compound; symmetry; system; functional; remark; result
diamond cubic silicon; -; complex of a substitutional tin dopant and a substitutional selenium dopant, μ_tot(q = +2) = 0 μB, μ_tot(q = +1) = 1 μB; r²SCAN; such values missed their lab check; "photoluminescence linewidth at 0 K for recombination of a conduction-band electron with the defect in charge state +2 0.06 eV; PL band width W(0 K) for hole capture by the +1 state 0.07 eV"
wurtzite AlN; P63mc; Pt on Al's site, net spin 3 μB at charge 0 and 2 μB at charge -1; HSE06; such values missed their lab check; "photoluminescence linewidth at 0 K for recombination of a conduction-band electron with the defect in charge state 0 0.43 eV; PL band width W(0 K) for hole capture by the -1 state 0.44 eV"
α-Al2O3; R-3c; interstitial Mo, net spin 2 μB at charge +4 and 3 μB at charge +3; r²SCAN; "the same atoms are lower as another defect; an unsure charge correction; such values missed their lab check"; photoluminescence linewidth at 0 K for recombination of a conduction-band electron with the defect in charge state +4 0.75 eV
m-hafnium oxide; -; tungsten interstitial, μ_tot(q = +3) = 1 μB, μ_tot(q = +2) = 0 μB; HISS; such values missed their lab check; photoluminescence linewidth at 0 K for recombination of a conduction-band electron with the defect in charge state +3 0.47 eV
4H-silicon carbide; -; complex of a vacant silicon site and a magnesium-for-silicon substitution, on a hexagonal Si lattice site and a quasi-cubic Si lattice site, respectively, total spin moment 2 μB in the -2 charge state and 3 μB in the -3 charge state; DD-r2SCAN; "the same atoms are lower as another defect; the spin is unsure; may be a broken-symmetry spin state; the pair isn't bound at some charges; such values missed their lab check"; "photoluminescence linewidth at 0 K for recombination of a conduction-band electron with the defect in charge state -2 0.33 eV; PL band width W(0 K) for hole capture by the -3 state 0.33 eV"